Calculated properties

[PBE0-D3(BJ)/SMD//B3LYP-D4] V–O bond cleavage in VO(OH)2-OVO(OH)2 (a cluster model of V2O5) by HCl in aqueous solution, microsolvated by 3 additional H2O, c(preassociated etchant) = 1 mol/L, entering ligand first adds to the metal center (remark: this method missed its lab check; the metal has fewer neighbors than in many solids, so may react far more easily than its film; the metal may hold too few waters; ωB97M-V's barriers on metals are below measured ones; forms with a further bridge, which can be much lower, were left out): overall free-energy barrier ΔG‡ (25 °C, largest climb from the reactants or any earlier minimum) = 60.8 kJ mol⁻¹, log10(k_Eyring/s⁻¹) per bond at 25 °C with 1 mol/L pre-associated etchant = 2.1
[HSE06] alpha-quartz GeO2 (P3_121, No. 152), substitutional F on the O site, charge 0, spin 1/2, about C1 symmetry, nucleus: Ge with 3 O at 1.77 to 1.78 Å, with the most spin (remark: this charge is never the stable one; the isotropic part lacks core polarization): a_iso(⁷³Ge) = -753 MHz, ⁷³Ge anisotropic hf coupling A_aniso (A∥ = A_iso + 2A_aniso) = -19.4 MHz
[B3LYP-D4/C-PCM with no outer waters] [Ti(SO4)2(H2O)4] in water, pentagonal bipyramidal, singlet, ligand bound by 3 sulfuryl O; ligand, in any protonation state: sulfate: largest harmonic vibrational wave number ν̃ = 3811 1/cm
[rev-vdW-DF2//r²SCAN+rVV10] OH-terminated amorphous TiO2 (4.1 OH nm⁻²), full inhibitor layer of 3-hexyne (bound by hexyne + H* → C6H11*), 1.46 nm² surface unit cell, packing density 2.7 molecules/nm² (remark: r2SCAN+rVV10 missed its lab check on layers' densities and losses; one patch of a glass that a learned potential made; sensitive to the site): reaction energy per molecule, averaged over the layer = -1.67 eV, re-adsorption reaction energy of the least strongly bound molecule = -1.52 eV
[GGA-PBEsol] TiN (Fm-3m, No. 225), randomly distributed Ti vacancies, 6% of Ti sites, equivalent to 2.9 per 100 total lattice sites: rms displacement u_rms of atoms from their lattice sites = 0.06 Å, largest principal strain against the perfect crystal at equal volume (in any cell, uncertain by up to 2 points) = 0.1 %
[rev-vdW-DF2//r²SCAN+rVV10] AlMe3 adsorbed on bare β-Si3N4(0001), coverage 0.67 per nm², reacted: split into Al (on N) and 3 × CH3 (on Si), 3 Al-C bonds opened (remark: not checked against measurements; counts from the monomer, though the vapour can be largely dimers; the surface is metastable, as it has a lower form; other products may be lower): reactive chemisorption energy, gas-phase reference (negative = exothermic) = -7.57 eV
[CCSD(T)//ωB97X-D3(BJ)] gas-phase ion-pair formation e⁻ + GeMe3(OH) → GeMe3⁺ + OH⁻ + e⁻ (remark: not checked against measurements): E_th (thermochemical, 0 K) = 9.19 eV
[r²SCAN] amorphous InGaZnO4 quenched at 3 K/ps, O atom (neighbours Ga at 1.84 Å (which has 4 O), Ga at 1.85 Å (4 O), Zn at 2.06 Å (5 O); H at 2.27 Å; 2.27 Å from the defect) at an O vacancy holding one H (charge -1; as H on metal; the missing O was bonded to 3 In; nearest metals In at 1.9 Å, In at 1.9 Å, In at 2.0 Å, Zn at 2.9 Å and Ga at 3.5 Å) (remark: such values missed their lab check; a learned potential made the glass; metals trap two of the electrons, and in HSE06 such forms are almost never as stable as charge +1; includes a lasting rearrangement of the glass): C_Q(¹⁷O) = -3.64 MHz, asymmetry parameter η of the electric field gradient tensor = 0.75
[rev-vdW-DF2//r²SCAN+rVV10] 2×1-reconstructed Si(001), otherwise H-terminated, reaction Ge2H6(g) → GeH3* + GeH3* (dissociative adsorption; GeH3 goes to the Si atom and GeH3 to the C atom) at the two atoms of one dimer (bare Si and bare C), 2.36 nm² surface cell (remark: r2SCAN+rVV10 missed its lab check on barriers; other bonds change too; the product isn't quite the equation's): reverse barrier height E_b,rev = 1.08 eV
[HSE06] ZrO2 (Pca2_1, No. 29), Ni interstitial, Δμ_i = 0 for all elements, relative to the elemental phases (remark: a lower state may be missing; a hybrid suits this metal reservoir poorly; not checked against measurements): formation energy with the Fermi level at midgap = 1.89 eV, stable charge state q at midgap E_F = 2 e, formation energy E_f of the defect with charge +4 for a Fermi level at the top of the valence band = -5.10 eV, formation energy E_f of the defect with charge +3 for a Fermi level at the top of the valence band = -4.49 eV, formation energy E_f of the defect with charge +2 for a Fermi level at the top of the valence band = -3.64 eV, formation energy E_f of the defect with charge +1 for a Fermi level at the top of the valence band = -0.77 eV
[CCSD(T)//ωB97X-D3(BJ)] gas-phase dissociation SeCl(NEtMe) → Se(NEtMe) + Cl (remark: not checked against measurements): bond cleavage energy at 0 K = 2.55 eV
[BEEF-vdW on rescaled rev-vdW-DF2 geometries] B in place of one Sc atom in the top plane of the Sc-terminated ScSi(010) surface, axes c < a < b, B relaxes off the site (remark: the same calculation in rev-vdW-DF2 missed its lab check on pure metals; reference state: run without spin, though it may be magnetic): energy of the impurity at this site relative to the same kind of site 4.8 Å deep (negative means more stable here) = -0.66 eV
[ωB97X-D3(BJ)] gaseous InMe2(CH2Ph)⁺, doublet, cation of: (benzyl)dimethylindium: shortest center-to-ligand In-C distance = 2.091 Å, largest In–C separation between centre and ligand = 2.855 Å, smallest C–In–C bond angle = 94 degrees, largest carbon–indium–carbon bond angle = 159 degrees
[HISS] alpha-quartz SiO2 (P3221), Mg on Si's site next to Sn on Si's site, net spin 1 μB at charge -1 and 0 μB at charge -2, in a metastable form at charge -2 (remark: such values missed their lab check): PL FWHM (0 K, electron capture, initial charge -1) = 0.56 eV, spectral width of the emission at T = 0 K (h⁺ capture, initial q = -2) = 0.51 eV
[PBE0-D3(BJ)//ωB97X-D3(BJ)] formation of InCl2 and HCl from InCl3 and a free H atom via gas-phase abstraction (remark: the same calculation in ωB97M-V missed its lab check on activation energies): enthalpy of the doublet transition state relative to the separated reactants at 298 K = -8.2 kJ mol⁻¹
[HSE06] Li/In co-substituted wurtzite ZnO with cation-site fractions of 8.33% Li and 8.33% In, zero stress, one Zn40Li4In4O48 special quasirandom structure (SQS), single-domain (remark: not checked against measurements): piezoelectric coefficient e33 = 1.12 C/m², piezoelectric coefficient e31 = -0.61 C/m², piezoelectric coefficient e15 = -0.43 C/m², e31,f = -1.21 C/m²
[optB88-vdW//rev-vdW-DF2] cyclo[C(CHCH2)CCCHCH](ads) → cyclo[C(CHCH)CCCHCH](ads) + H(ads) over Si-terminated NiSi2 (111) (remark: not checked against measurements): reaction energy with each species adsorbed separately = 0.15 eV
[PBE0-D3(BJ)] gas-phase reaction TiCl3(NHiPr) → TiCl3 + NHiPr (remark: not checked against measurements): reaction enthalpy for bond cleavage at 298 K = 313.7 kJ mol⁻¹, entropy change of the reaction at 298 K and 1 bar = 190 J/(mol K)
[transition-state theory on HSE06-D3(BJ)//r²SCAN+rVV10] amorphous HfO2 with 6.7 OH per nm², HfI4 adsorbed, 1.19 nm² cell (remark: not checked against measurements; one patch of a glass that a learned potential made): Arrhenius activation energy for molecular desorption (250 °C) = 3.32 eV, log10 k_des (k_des in s⁻¹) for desorption of the intact molecule at 150 °C = -21.3, log10 k_des (k_des in s⁻¹) for desorption of the intact molecule at 250 °C = -13.7, log10 k_des (k_des in s⁻¹) for desorption of the intact molecule at 350 °C = -8.6, log10 k_des (k_des in s⁻¹) for desorption of the intact molecule at 450 °C = -5.0
[r²SCAN] Ru (P63/mmc), under a constant hydrostatic tension of 2 GPa, in tension along [0001], other stresses relaxed, stress and strain counted from the hydrostatic state (remark: past the first instability in r2SCAN): true tensile stress at 7.5% strain = 35.0 GPa, true tensile stress at 10% strain = 42.8 GPa, true tensile stress at 12.5% strain = 48.4 GPa, true tensile stress at 15% strain = 51.2 GPa, true tensile stress at 17.5% strain = 51.7 GPa, true tensile stress at 20% strain = 50.9 GPa
[r²SCAN+rVV10] amorphous SiCN:H dielectric whose H atomic fraction is 39% (represented by Si36N22C28H54), reaction Si-H + CH3OH → Si-OCH3 + H2 of one molecule with one Si-H bond, at one 1.5 Å bond picked as typical, with the attacked Si bonded to 1 H, 1 N and 2 C, and the leaving H to 1 Si, at the transition state (remark: the glass is a bond-switching model): imaginary normal-mode frequency with the remainder of the glass matrix immobilized = 580 1/cm, distance between the attacked Si and the leaving H = 1.74 Å, d(Si–O) between the attacked atom and the O from the molecule = 1.97 Å, interatomic distance between the reacting molecule's O and the migrating H = 1.08 Å, interatomic distance from the departing H to the transferring H = 1.19 Å
[r²SCAN on r²SCAN+rVV10 geometries] Sc substituting for Li at a (11-20)-oriented 180° domain wall in R3c LiNbO3, Y wall, defect charged +2, at (0.25, 0.25, 0.25) of the rhombohedral cell of the unpolarized parent, 82 Å² of wall for each defect (remark: not checked against measurements; uncorrected for its images' field, which can attract the wall): easier-direction activation barrier for a domain-wall step across the defect = 0.627 eV, migration barrier for the domain-wall step through the defect, harder direction = 0.674 eV, highest overall energy barrier for domain-wall motion past the defect in the easier direction = 0.739 eV, highest overall energy barrier for domain-wall motion past the defect in the harder direction = 0.746 eV
[r²SCAN on HSE06 geometries] bixbyite In2O3 (Ia-3, No. 206), substitutional Ca on the In site, charge +1, spin 1, on the In site with 6 O at a mean 2.18 Å, about Ci symmetry, nucleus: O with 4 In at 2.14 to 2.32 Å, 2.68 Å from the atom with the most spin, mean of 2 alike (remark: a lower, rearranged state exists; in a test radical the isotropic part was over 25% off the all-electron value): ¹⁷O isotropic hyperfine coupling constant = -11.5 MHz, anisotropic part b of the ¹⁷O hyperfine interaction (A∥ = a_iso + 2b) = -13.0 MHz
[r²SCAN] amorphous Ga-Zn mixed oxide with a molar Ga-to-Zn ratio of 5:1, Ga atom (bonded to 5 O at 1.87 to 2.00 Å), quenched sample no. 1, free of defects (remark: such values missed their lab check; a learned potential made the glass): ⁷¹Ga QCC (C_Q) = 10.9 MHz, asymmetry parameter η of the electric field gradient tensor = 0.37
[unimolecular rate theory on PBE0-D3(BJ)] gaseous Ru(acac)2(CO)2, 10 Pa in 100 Pa of N2, acac: acetylacetonate (remark: the same calculation in ωB97M-V missed its lab check on main-group rates): log10 of the upper limit to the total single-step unimolecular decomposition rate in s⁻¹ at 100 °C = -6.3, log10 of the upper limit to the total single-step unimolecular decomposition rate in s⁻¹ at 200 °C = -1.2, log10 of the upper limit to the total single-step unimolecular decomposition rate in s⁻¹ at 300 °C = 2.2, log10 of the upper limit to the total single-step unimolecular decomposition rate in s⁻¹ at 400 °C = 4.5, temperature at which the upper bound on the total single-step unimolecular decomposition rate constant reaches 0.01 s⁻¹ = 180 °C
[ωB97M-V//ωB97X-D3(BJ)] gaseous B(SiH3)Cl, name: chloro(silyl)boron (remark: not checked against measurements; a ground state's spin is unsure): EA_adiab = 0.85 eV
[r²SCAN+rVV10] slab model of the monoclinic Hf0.5Zr0.5O2 (100) surface (P21/c, free-standing, 6 cation layers), Hf planes alternating with Zr planes, HF coverage: 1 per 27 Å² cell on each face (remark: not checked against measurements): average metal–OH bond length of surface μ_2-OH = 2.11 Å, average Bader charge of surface OH bonded to 2 cations = -0.64 e
[ωB97X-D3(BJ)] gas-phase reaction SiCl3(CH2CH2CH3) + SiH(NH2)3 → SiHCl2(CH2CH2CH3) + SiCl(NH2)3, second reactant: a molecular model of a hydride on nitride; surface modeled: silicon nitride: new Si–H bond length in the first product = 1.48 Å, Mayer bond order (MBO) of the newly formed Si–H bond in the first product = 0.95, net atomic charge of Si in the first product by Hirshfeld partitioning = 0.36 e, Si-Cl distance (new bond, second product) = 2.07 Å, Mayer bond order of the new Si-Cl bond in the second product = 1.10, Hirshfeld charge on Si in the second product = 0.44 e
[vdW-DF2] HfCp2Cl2 adsorbed on W(110), with half a layer of O in threefold hollows (2×1), not dissociated, surface concentration 0.88E14 cm-2: minimum Hf-O distance between adsorbate Hf and surface O = 2.28 Å
[optB88-vdW//rev-vdW-DF2] cleavage of Ir(CH2CHCH2)(CO)2* into Ir(CH2CHCH2)(CO)* and CO* on IrSi(011) terminated by Si (axis convention b < a < c) (remark: the same calculation in rev-vdW-DF2 missed its lab check; the barrier may be too low, as DFT didn't follow the whole path): activation barrier relative to the adsorbed reactant = 0.57 eV
[B2GP-PLYP-D3(BJ)//ωB97X-D3(BJ)] gas-phase ion-pair formation e⁻ + TiCpCl3 → TiCpCl2⁺ + Cl⁻ + e⁻ (remark: not checked against measurements): E_th (thermochemical, 0 K) = 7.82 eV
[ωB97M-V//ωB97X-D3(BJ)] product complex of the gas-phase protolysis Ir(acac)(CO)2 + H2O2 → Ir(OOH)(CO)2 + Hacac, singlet; Hacac: acetylacetone (enol), acac: acetylacetonate (remark: not checked against measurements): relative enthalpy ΔH at 298 K (isolated reactants taken as zero) = 31.6 kJ mol⁻¹